Computed values

PET-OMat-S (machine-learned potential) predicts that CuCo2Sn2 (Pmma) has a lowest Γ-point phonon frequency excluding acoustic modes (imaginary reported as negative) of 87.89 cm^-1.

DFT (PBEsol) predicts that BaHfAs2O8 (P-3m1, no. 164) has a lowest Γ-point phonon frequency excluding acoustic modes (imaginary reported as negative) of -55.95 cm^-1.

PET-OMat-S (machine-learned potential) predicts that LuPd5Ge2 (Immm) has a lowest Γ-point phonon frequency excluding acoustic modes (imaginary reported as negative) of 42.79 cm^-1.

rVV10 gives BaSbS2F (P21/c) a lowest Γ-point phonon frequency excluding acoustic modes (imaginary reported as negative) of 24.79 cm^-1.

PET-MAD-S 1.6 (machine-learned potential) predicts that Al5SeP4 (R-3m) has a lowest Γ-point phonon frequency excluding acoustic modes (imaginary reported as negative) of 29.81 cm^-1.

rigid-ion Morse (force field) predicts that ZnSnO3 (R32, no. 155) has a lowest Γ-point phonon frequency excluding acoustic modes (imaginary reported as negative) of 114.0 cm^-1.

PET-OMAD-S (machine-learned potential) predicts that Ba2Zn2Pb (C2/c) has a lowest Γ-point phonon frequency excluding acoustic modes (imaginary reported as negative) of 38.60 cm^-1.

PET-OMat-S (machine-learned potential) predicts that Ir4Pt3 (Imm2, no. 44) has a lowest Γ-point phonon frequency excluding acoustic modes (imaginary reported as negative) of 64.44 cm^-1.

SevenNet-0 (machine-learned potential) gives Hg5CrNi2O8 (P4/mmm, no. 123) a lowest Γ-point phonon frequency excluding acoustic modes (imaginary reported as negative) of -60.74 cm^-1.

DFT-LDA predicts that ordered Hf0.5Zr0.5IrCoIn (P-4m2, no. 115) has a lowest Γ-point phonon frequency excluding acoustic modes (imaginary reported as negative) of 80.18 cm^-1.

rVV10 predicts that C10H8BrAs3O2 (P21/m, no. 11) has a lowest Γ-point phonon frequency excluding acoustic modes (imaginary reported as negative) of -142.8 cm^-1.

SevenNet-l3i5 (machine-learned potential) predicts that MnRhTe (F-43m, no. 216) has a lowest Γ-point phonon frequency excluding acoustic modes (imaginary reported as negative) of 141.3 cm^-1.